At the r²SCAN+rVV10 level, PbCl2-type SnCl2 shows an energy above hull of 0.0 meV/atom, a cohesive energy of 3.25 eV/atom, a density of 4.01 g/cm³ and a formation energy with spin-orbit coupling of -1.207 eV/atom. In experiments on it, the cohesive energy is 217 kcal/mol (298 K), the density is 3.95 g/cm³ (given as specific gravity) and the formation enthalpy is -325 kJ/mol (298 K).